{"formula": "RbAu intermetallic", "sg": "Pm-3m", "xc": "r2SCAN+rVV10", "conduction-band effective mass [mₑ]": 0.25}
{"formula": "ThRu intermetallic", "sg": "Cmcm", "xc": "DFT (r2SCAN)", "density [g/cm3]": 12.39, "energy relative to the most stable decomposition products [meV atom⁻¹]": -113, "cohesive energy E_c [eV/atom]": 6.66, "density of states at the Fermi level [per eV per atom]": 0.60}
{"formula": "SrGa2GeO6", "sg": "C2/m", "xc": "hybrid DFT (HSE06)", "computed smallest valence-to-conduction band separation at the same k-point [eV]": 5.48, "density [g/cm3]": 5.07, "energy relative to the most stable decomposition products [meV atom⁻¹]": 58}
{"formula": "SrCa(TeO3)2", "sg": "P1", "xc": "DFT (r2SCAN)", "density [g/cm3]": 4.80, "energy relative to the most stable decomposition products [meV atom⁻¹]": 58, "cohesive energy E_c [eV/atom]": 4.61}
{"formula": "barium strontium germanide (Ba2Sr3Ge3)", "sg": "I4cm", "xc": "DFT (r2SCAN)", "signed spin polarisation of the current (majority +, minority −) [%]": 0.0, "smallest principal value of the plasma frequency tensor [eV]": 0.56, "ω_p (maximum over directions) [eV]": 0.73, "resistivity–mean free path product [10⁻¹⁶ Ω m²]": 269.3, "best-axis resistivity scaling figure of merit ρ_0 × λ [10⁻¹⁶ Ω m²]": 218.7, "(ρλ)_max (worst axis) [10⁻¹⁶ Ω m²]": 501.0}
{"formula": "barium palladium antimonide (BaPd2Sb2)", "sg": "I4/mmm", "xc": "r2SCAN+rVV10", "spectral width of the hyperbolic region [eV]": 0.00, "chroma C*": 8, "lightness L*": 75, "a* (redness/greenness)": -4, "colour coordinate b*": 6, "lowest plasma energy E_p over electric-field directions [eV]": 4.53}
{"formula": "calcium scandium rhenium hydride (CaScReH6)", "sg": "F-43m", "xc": "hybrid DFT (HSE06)", "computed smallest valence-to-conduction band separation at the same k-point [eV]": 2.76}
{"formula": "LiPd intermetallic", "sg": "Cmcm", "xc": "DFT (r2SCAN)", "net magnetic moment μ [μB per atom]": 0.00}